{"compound": "tetragonal In2YBa", "space_group": "P4/mmm", "method": "r2SCAN", "N_5d(EF) of Ba in states/(eV·Ba atom)": 0.57, "N_4d(EF) of Y in states/(eV·Y atom)": 0.78, "N_5s(EF) of In in states/(eV·In atom)": 0.066, "N_5p(EF) of In in states/(eV·In atom)": 0.43}